When Ta2MnRh (P4/mmm) is calculated with DFT-r2SCAN, the absorptive part ε_2 of the interband dielectric function averaged from 800 to 2500 nm is 34.

We ran DFT-r2SCAN on TiNbSn4 (I4/mcm) and found that its absorptive part ε_2 of the interband dielectric function averaged from 800 to 2500 nm is 39.

We ran DFT-r2SCAN on Au6Zn5 (Immm) and found that its absorptive part ε_2 of the interband dielectric function averaged from 800 to 2500 nm is 43.

We ran DFT-r2SCAN on TiNbB2 (Amm2) and found that its absorptive part ε_2 of the interband dielectric function averaged from 800 to 2500 nm is 18.

We ran DFT-r2SCAN on MgIrSn (Pnma) and found that its absorptive part ε_2 of the interband dielectric function averaged from 800 to 2500 nm is 21.

When CaMgNi2In4 (Amm2) is calculated with DFT-r2SCAN, the absorptive part ε_2 of the interband dielectric function averaged from 800 to 2500 nm is 33.

When EuOsRhSi2 (I-4m2) is calculated with DFT-r2SCAN, the absorptive part ε_2 of the interband dielectric function averaged from 800 to 2500 nm is 24.

When SrPd2P2 (I4/mmm) is calculated with DFT-r2SCAN, the absorptive part ε_2 of the interband dielectric function averaged from 800 to 2500 nm is 11.